DFT results

Compound & Case & Theory & Remark & Mean O 1s − In 3d core-level binding energy difference minus that of crystalline In₂O₃ [eV] & Change in the site-averaged binding-energy spacing ΔEB(O 1s − Ga 2p) on going from crystalline β-Ga₂O₃ to the sample [eV] & Mean O 1s − Zn 2p core-level binding energy difference minus that of crystalline ZnO [eV] \\
\hline
amorphous 1:3:2 indium-gallium-zinc oxide & pristine structure from quench run 6 & HSE06 ΔSCF on r²SCAN geometries & such values missed their lab check; a learned potential made the glass & 0.31 & -0.12 & -0.20 \\